Calculated properties

When a random solid solution of Ru0.267Ga0.733Sb (F-43m) is calculated with r2SCAN+rVV10, the mean nearest neighbour distances (Ga–Sb) is 2.65 Å and the mean nearest neighbour distances (Ru–Sb) is 2.53 Å. When Sc3 Se4(110) surface (Cmmm) (terminated by half a plane of Sc, with 2 Se beneath) is calculated with r2SCAN, the outer atoms move out from slab middle (Sc) is -0.55 Å. We ran r2SCAN+rVV10 on Ag3 Se4 Ti1(110) surface (P-43m) (terminated by 2 Ag, with Se beneath) and found that its work function is 4.12 eV. When HfZr5C6 (C2/m) is calculated with r2SCAN, the volume is 13.0 Å³ per atom. When the La self-interstitial (La(i)) in rhombohedral LaOF (R-3m) (growth conditions giving the lowest defect formation energy) is calculated with r2SCAN with HSE06 band edges (remark: further charges may be stable), the formation energy with Fermi level in mid gap is 0.67 eV. We ran r2SCAN+rVV10 on SrPb2O2Br2 (C2/m) and found that its layer thickness between outermost nuclei is 4.31 Å, its layer spacing in the crystal is 6.66 Å and its shortest contact between layers is 3.71 Å. When Co(C2H8N2)(C2O4) (P-1) is calculated with HSE06, the theoretical layer band gap is 4.23 eV. When Ba3 Bi2 O16 P4(110) surface (C2/c) (terminated by O (out of 3 O), with 2 O (out of 3 O) and Ba beneath) is calculated with r2SCAN, the surface energy is 0.73 J/m². When Sr2P4O12·6H2O(100) surface (P-1) (Sr-terminated, with O beneath, from the bulk band edges) is calculated with r2SCAN, the ionization potential is 7.10 eV. When a F-on-Se substitution (FSe) in Mo1 Se6 W2 (P-6m2) (2g (0, 0, 0.08)) is calculated with r2SCAN+rVV10 with HSE06 band edges (remark: further charges may be stable), the transition level above valence band (0/-1) is 1.39 eV and the transition level below conduction band (0/-1) is 0.14 eV. When Ni1 O6 Sr2 U1(010) surface (P2_1/c) (terminated by half a plane of O, with half a plane of O and Sr beneath) is calculated with r2SCAN+U, the filled surface states above valence top is 0.31 eV and the tensile surface stress averaged over directions is -0.3 N/m. When a Se-on-As substitution (SeAs) in As2 Fe1 (Pnnm) is calculated with r2SCAN with HSE06 band edges, the transition level above valence band (+1/0) is 0.63 eV and the transition level below conduction band (+1/0) is 0.68 eV. We ran HSE06 on Ag2 Ba1 Ge1 S4(001) surface (I-42m) (terminated by half a plane of Ag, with 2 S beneath, from the bulk band edges) and found that its ionization potential is 5.41 eV. We ran r2SCAN+rVV10 with HSE06 band edges on a F-on-Se substitution (FSe) in 1T-ZrSe2 (P-3m1) (remark: further charges may be stable) and found that its transition level above valence band (+1/0) is 0.96 eV and its transition level below conduction band (+1/0) is 0.01 eV. We ran r2SCAN+rVV10 on La2 S3(101) surface (Pnma) (terminated by La (out of LaS), with S (out of LaS) and S beneath, from the bulk band edges) and found that its ionization potential is 4.76 eV. When Ba2 O6 Te1 Zn1(111) surface (Fm-3m) (terminated by half a plane of Zn, with BaO3 beneath, from the bulk band edges) is calculated with r2SCAN, the ionization potential is 5.02 eV. When Nb2 O6 Sr1(001) surface (P2_1/c) (terminated by 2 O, with Sr beneath, from the bulk band edges) is calculated with r2SCAN, the ionization potential is 6.86 eV. We ran r2SCAN+U on a neutral V vacancy in V2SiO5 (Fddd) (V-rich) and found that its change of net moment is 1 μB. We ran r2SCAN+rVV10 with HSE06 band edges on the Zn self-interstitial (Zn(i)) in Te1 Zn1 (P6_3mc) (growth conditions giving the lowest defect formation energy) (remark: further charges may be stable) and found that its formation energy with Fermi level in mid gap is 2.04 eV. When a N-on-O substitution (NO) in CrVO4-type InPO4 (8g (0.24, 0.47, 0.25)) is calculated with r2SCAN with HSE06 band edges, the unpaired electrons (charge 0) is 1 and the unpaired electrons (charge -1) is 0.00. We ran r2SCAN on Ba1 Ca2 Mg9(10-11) surface (R-3m) (terminated by half a plane of Ba, with Mg beneath) and found that its tensile surface stress averaged over directions is 0.3 N/m. We ran r2SCAN with HSE06 band edges on a Ca vacancy (VCa) in beta-CaSiO3 (P-1) (crystallographic site 2i, (x, y, z) = (0.03, 0.25, 0.01)) and found that its transition level above valence band (-1/-2) is 2.68 eV and its transition level below conduction band (-1/-2) is 3.99 eV. We ran r2SCAN+rVV10 with HSE06 band edges on Sn on As's site in CdAs2 (I4122) (in the growth that favours it most) (remark: further charges may be stable) and found that its formation energy with Fermi level in mid gap is 1.30 eV. We ran r2SCAN on a random solid solution of Lu0.25Ti0.75B2 (P6/mmm) and found that its mean nearest neighbour distances (Ti–B) is 2.43 Å and its mean nearest neighbour distances (Lu–B) is 2.47 Å. We ran HSE06 on phenakite-type Li2MoO4(11-20) surface (O-terminated, with 2 O beneath, from the bulk band edges) and found that its electron affinity is 3.48 eV. When Er on Mg's site in MgTi2O2(PO4)2 (P21/c) is calculated with r2SCAN with HSE06 band edges (remark: further charges may be stable), the emission width at 300 K (hole capture at charge 0) is 0.73 eV. We ran r2SCAN on La1 Rh2 Si2(103) surface (I4/mmm) (Rh-terminated, with Si beneath) and found that its tensile surface stress averaged over directions is 0.1 N/m. When a Cl–N defect pair (ClO–NO) in cuprite Cu2O is calculated with HSE06 (remark: Cl_O–N_O can rearrange into a lower defect; shallow levels aren't counted), the highest stable charge is 1 e. We ran HSE06 on an Al-on-Y substitution (AlY) in cubic Y2O3 (Ia-3) and found that its net spin moment (charge +2) is 2 μB, its net spin moment (charge +1) is 1 μB, its net spin moment (charge 0) is 0 μB and its net spin moment (charge -1) is 1 μB. We ran r2SCAN+U+rVV10 on I4 Sn1 V1 (C2/m) and found that its nearest neighbours (V–I) is 2.89 Å and its nearest neighbours (Sn–I) is 3.14 Å. When Ca2 Nb2 O7(010) surface (Cmc2_1) (O-terminated, with Ca and O beneath) is calculated with r2SCAN, the surface energy is 0.55 J/m². We ran HSE06 on O3 V1 Zn1(010) surface (Cmcm) (O-terminated, with ZnV beneath, from the bulk band edges) and found that its ionization potential is 7.83 eV.